Calculated properties

Within r2SCAN meta-GGA, GaPO3Se (P1) is found to have a volume per atom of 17.7 A^3/atom.

Within r2SCAN meta-GGA, Ca2Pt6GaB (R-3m) is found to have a volume per atom of 17.7 A^3/atom.

Within r2SCAN meta-GGA, SrYBO4 (P21/m) is found to have a volume per atom of 12.0 A^3/atom.

Sr4Au5Ge3 (Cm) was studied in r2SCAN meta-GGA, where its volume per atom equals 23.9 A^3/atom.

Within r²SCAN+rVV10, Na4MgSi2Te6 (C2) is found to have a volume per atom of 29.0 A^3/atom.

C17H21N (P-1) was studied in r²SCAN+rVV10, where its volume per atom equals 8.2 A^3/atom.

Mg2MnPd4Sb (R-3m) was studied in r2SCAN meta-GGA, where its volume per atom equals 16.2 A^3/atom.

Ti5GeSb2 (I4/mcm) was studied in r2SCAN meta-GGA, where its volume per atom equals 17.5 A^3/atom.

Within r2SCAN meta-GGA, HfRu2Al10 (Cmcm) is found to have a volume per atom of 15.5 A^3/atom.

Within r2SCAN meta-GGA, LaMn5Si3 (Cmcm) is found to have a volume per atom of 16.6 A^3/atom.

Within r2SCAN meta-GGA, HfTiNb (P-3m1) is found to have a volume per atom of 19.2 A^3/atom.

MgIn4Ga4 (I4/mmm) was studied in r2SCAN meta-GGA, where its volume per atom equals 21.9 A^3/atom.